First-principles data

| formula | system | functional | remark | average interatomic distance in the bonds that stretch [angstrom] |
|---|---|---|---|---|
| OH-terminated α-cristobalite SiO2(101) with 4.9 single Si-OH groups per nm² | band of the Si-O stretch of OH bonded to Si (the higher in wavenumber of 2 such; one mode per cell) at the reacting site after the step O-Ru(C5H5)(CO)2* + H2O → O-Ru(OH)(CO)2* + CpH (earlier: RuCpEt(CO)2 binds at O-H and loses Et as C2H6), 1.6 nm² cell | DFT (PBEsol) | the product may have lower forms | 1.623 |